Calculated properties

compound  symmetry  case  method  remark  result
Ru-Ir compound RuIr  P-6m2  -  optB88-vdW  -  volume 14.3 Å³/atom
lithium cobalt telluride LiCoTe<sub>2</sub>  R-3m  -  PET-OMAD-S (machine-learned potential)  -  volume 20.5 Å³/atom
ordered Zr<sub>0.5</sub>Ti<sub>0.5</sub>N  P-6m2  at the lattice parameters of ZrMoN<sub>2</sub>  MACE-MPA-0 (machine-learned potential)  doubtful: it relaxed to a cell whose proportions differ from the given one's by over 8%  lowest optical phonon at the zone centre (negative if imaginary) 174.6 cm⁻¹
KO<sub>3</sub>Br  R3m  (0001) plane strained biaxially by +3.6%, remaining dimensions unchanged  DFT (PBEsol)  -  mean electron effective mass 0.73 m_e